Task: estimate the PBE result for ZnCdAl4O8 [F-43m] (remark: doubtful: it includes the strain energy of another functional's geometry).
Answer: ΔHf -2.46 eV atom⁻¹

Q: What does PBE give for Lu2SSe2 [P-6m2]?
A: The harmonic mean of the directional hole effective masses is 0.264 m_0.

Task: estimate the PET-OMat-S (machine-learned potential) result for NiCo2Pt [No. 156].
Answer: Hill-averaged shear modulus GH 90.99 GPa, polycrystalline Young's modulus (Hill) 238.2 GPa, elastic modulus C11 364.4 GPa, elastic modulus C12 152.4 GPa, elastic modulus C13 122.0 GPa and elastic modulus C33 350.6 GPa

Q: What does PET-MAD-S 1.6 (machine-learned potential) give for Hf3Zr3N8 [No. 44]?
A: The minimum optical phonon frequency ω_min at the Γ point (imaginary modes negative) is 78.53 cm-1.

Q: What does PBE give for InNi2Er2 [No. 127]?
A: The ΔHf is -0.53 eV atom⁻¹.

Q: What does GLLB-SC give for Al4YBN6 [No. 156]?
A: The conduction-band effective mass is 0.47 m_0.

Task: estimate the PET-OMat-S (machine-learned potential) result for Cu2Ni2Ru [No. 139].
Answer: minimum optical phonon frequency ω_min at the Γ point (imaginary modes negative) 92.49 cm-1

Q: What does MS2 give for ThCr2Si2-type Fe2BaAs2 (biaxially strained by +3% in the (001) plane, cell otherwise fixed)?
A: The DOS near EF (about ±0.2 eV) is 0.610 states/eV per atom, the E_strain is 20.78 meV per atom and the average of the two in-plane principal stresses (tension taken as positive) is 5.515 GPa.

Task: estimate the MACE-MPA-0 (machine-learned potential) result for SiO2 [No. 33] (+1.6% strain along [001], no Poisson relaxation).
Answer: minimum optical phonon frequency ω_min at the Γ point (imaginary modes negative) 86.44 cm-1

Q: What does PBE give for Sn2CuAg [No. 156] (remark: doubtful)?
A: The mean Fermi speed is 9.149 10⁵ m/s.

Q: What does PBE give for Ni16Mn6Ge7 [No. 225]?
A: The a-axis lattice constant is 11.32 Å.
Measurements on it find a = 11.41 Å (Mg6Cu16Si7 type, x-ray diffraction).

Task: estimate the LDA result for Pb2GeS3 [P-3m1] (-2.4% biaxial strain in the (0001) plane).
Answer: computed electronic band gap 0.00 eV